At the r²SCAN level, the point defect Co(Cu) in tetragonal LaCuZnGa2 [I-4m2, #119] (site fraction 1/5) shows a substitution energy of 0.41 eV. At the r2SCAN+D3(BJ) level, the (001) monoclinic SrN surface [C2/m, #12] (d_slab = 19.9 Å) shows a surface energy of 0.71 J/m². According to SCAN, HfTiB4 [I-4m2] (remark: doubtful: it includes the strain energy of another functional's geometry) has an energy of formation of -1.01 eV per atom. According to rev-vdW-DF2, rhombohedral RaGa2Br6 [R3, #146] (remark: doubtful: it includes the strain energy of another functional's geometry) has an energy of formation of -1.43 eV per atom. At the LDA level, the (110) tetragonal MgZrZn2 surface [P4/mmm, #123] (d_slab = 4.4 Å) shows a theoretical band gap of 0.00 eV. According to r²SCAN, monoclinic FeCo4Ni8 [C2/m, #12] has an energy of formation of -0.03 eV per atom. According to optB86b-vdW, the point defect Al(B) in tetragonal Fe2B [I4/mcm, #140] (site fraction 1/8) has a density of states within about 0.4 eV of the Fermi level of 0.852 states/eV per atom, a spin polarisation near the Fermi level of -21.25 % and a largest spin moment on one atom of 1.999 μB. At the r2SCAN+rVV10 level, the (001) tetragonal Ta2Mn surface [I4/mmm, #139] (d_slab = 19.3 Å) shows a density of states within about 0.2 eV of the Fermi level of 0.573 states/eV per atom. At the PBEsol level, a (001) film of RhSb (about 10 Å thick, with Ge for the outermost Sb) shows a mean distance to the nearest neighbour of 2.535 Å, a height between the outermost atoms of 7.319 Å and a distance from a replaced site to the nearest atom of the rest of the film of 2.429 Å. According to PBEsol, orthorhombic Nb6Mo5Ru [Immm, #71] has a volume of 16.1 Å³ per atom. At the MACE-MPA-0 (machine-learned potential) level, orthorhombic Ca2CdBi2 [Cmc21, #36] (remark: without LO-TO splitting) shows a top optical phonon of 200 cm⁻¹. According to HSE06, the (11-20) surface of SrIrCuZn [R3m] (6.4 Å film) has a work function of 3.30 eV. At the DSH level, monoclinic In3AlAs4 [Cm, #8] shows a theoretical widest gap near the Fermi level of 0.936 eV and a theoretical gap between filled and empty levels of 0.936 eV. According to MS-PBEl, a neutral K-on-Cs antisite in CsKPdH2 [I4mm] (25-atom cell, from the pure elements) has a defect formation energy of -0.05 eV. According to r²SCAN, the neutral point defect V(O) in monoclinic CoCNO2H5Cl2 [C2/c, #15] (48 atoms/cell) has a net spin moment of the cell of 10 μB and a largest spin moment on one atom of 2.606 μB. According to r²SCAN, the point defect Na(Ca) in cubic pyrochlore Ca2Nb2O7 (site fraction 1/8) has a theoretical widest gap near the Fermi level of 2.089 eV and a theoretical gap between filled and empty levels of 0.262 eV. In the lab, undoped Ca2Nb2O7 (phase not stated) shows a band gap of 4.3 eV (powder). At the HSE03 level, the (100) monoclinic BaSnNb2O8 surface [C2/m, #12] (d_slab = 13.5 Å) shows a theoretical band gap of 2.60 eV. At the AK13 level, the neutral point defect V(O) (site 1 of 3) in monoclinic FeTeO3F [P21/c, #14] (48 atoms/cell) (remark: not the ground state) shows a net spin moment of the cell of 38 μB and a largest spin moment on one atom of 4.172 μB. According to LDA, the (11-20) rhombohedral VMoMnFeAl surface [R3m, #160] (d_slab = 6.1 Å) has a theoretical band gap of 0.00 eV. At the HSE12s level, TaVAl [Imma] shows a density of states within about 0.4 eV of the Fermi level of 0.586 states/eV per atom. At the PBEsol level, the (100) tetragonal SrNiGa3 surface [I4mm, #107] (d_slab = 10.7 Å) shows a surface energy of 1.05 J/m². According to HSE06, hexagonal Ti4SiC2Sb [P-6m2, #187] has a density of states within about 0.2 eV of the Fermi level of 0.405 states/eV per atom. According to HSE06, the point defect Hg(Al) (site 1 of 2) in D022 TiAl3 [I4/mmm, #139] (site fraction 1/27) has a density of states within about 0.4 eV of the Fermi level of 0.370 states/eV per atom. According to r²SCAN, the point defect In(Ge) (site 1 of 3) in trigonal RhGe4 [P3121, #152] (site fraction 1/24) has a density of states within about 0.4 eV of the Fermi level of 0.246 states/eV per atom.